DFT results

r2SCAN meta-GGA predicts that monoclinic Li3Zn2Be8B3O16 [Pc, #7] has a minimum matching area on Ge(001) within 2% lattice mismatch of 129 Å² and a misfit strain for the best simple lattice match to Ge(001) of 15.3 %.